crystal  symmetry  theory  result
CuKNa2O2  I4/mmm  HSE06+BSE  binding energy of the lowest zero-momentum exciton 1.810 eV; lowest bright exciton energy 2.881 eV
AlCsH6NaRb  F-43m  HSE06+BSE  binding energy of the lowest zero-momentum exciton 0.565 eV; refractive index at λ = 589 nm from the Bethe–Salpeter equation 2.030